tetragonal BaNi2O2 (I4_1/amd)
functional: r2SCAN
energy of the lowest non-altermagnetic order relative to the lowest altermagnetic order: -103.7 meV per magnetic atom

hexagonal nickel monoxide (NiO) (P6_3/mmc), transition: Néel
functional: HSE06 fit to orders, Monte Carlo
Néel temperature T_N from a fit to HSE06 energies of magnetic orderings: 286 K
observed: NiO (Fm-3m): Néel temperature 250 °C (approximate)

MgRh3Sb4 (P-3m1), no spin
functional: r2SCAN+rVV10
mass per unit volume: 8.37 g cm⁻³
cohesive energy (E_coh): 4.28 eV atom⁻¹
electronic density of states at the Fermi level N(E_F): 0.498 per eV per atom

triclinic InAlSi2S6 (P1)
functional: r2SCAN
G: 18 GPa
E: 45 GPa

Ca2ZnO3 (Cmc21)
functional: derived from G0W0@HSE06
G0W0 correction to the HSE06 band gap: 1.03 eV

orthorhombic FeNi2Ge3 (Pnma)
functional: r2SCAN
cohesive energy (E_coh): 4.41 eV atom⁻¹
electronic density of states at the Fermi level N(E_F): 0.393 per eV per atom

AlNbO3 (P63/mmc)
functional: r2SCAN
V/N: 10 Å^3/atom

trigonal Si3BN5 (P3)
functional: r2SCAN
V/N: 10 Å^3/atom

monoclinic KMgFe(PO4)2 (P2_1/c)
functional: r2SCAN+U
maximum local moment m_max: 3.94 μB
magnetisation μ_0M: 0.00 T
energy change from FM to the most stable non-FM ordering: -8 meV per magnetic atom

orthorhombic Nb2V5MnSiB4 (Imm2), nonmagnetic calculation
functional: r2SCAN
V/N: 11 Å^3/atom

cubic Ta6NbBi (Pm-3)
functional: r2SCAN
G: 88.8 GPa
E: 230 GPa

orthorhombic MgB2C2 (Pnnm)
functional: derived from diffusion Monte Carlo on cohesion (with LDA's fixed nodes) and from the RPA on formation and cohesion (on r2SCAN's orbitals)
RPA underestimation of the cohesive energy: 0.38 eV atom⁻¹

orthorhombic CrNiSi (Pnma)
functional: r2SCAN
G: 85 GPa
E: 216 GPa

Mn2Co3Ga (P63/mmc)
functional: r2SCAN
maximum local moment m_max: 3.84 μB
magnetisation μ_0M: 1.94 T
abs((N_↑ − N_↓)/(N_↑ + N_↓)) at E_F: 6 %
energy change from FM to the most stable non-FM ordering: 57 meV per magnetic atom

alpha-calcium pentafluoroaluminate
functional: HSE06
calculated E_gap: 9.6 eV

monoclinic CoGa2VTe6 (C2/m)
functional: r2SCAN+rVV10
mass per unit volume: 6.14 g cm⁻³
cohesive energy (E_coh): 3.43 eV atom⁻¹
electronic density of states at the Fermi level N(E_F): 0.304 per eV per atom